1. the reaction WCl6(g) + 3/2 Si2H6(g) → W(s) + 3 SiCl2(g) + 9/2 H2(g): rev-vdW-DF2 (remark: this method missed its lab check, putting depositions too far uphill) electronic reaction energy 0.51 eV, reaction free energy with each gas at 1 bar (200 °C) -3.04 eV, reaction free energy with each gas at 1 bar (300 °C) -3.70 eV, reaction free energy with each gas at 1 bar (400 °C) -4.37 eV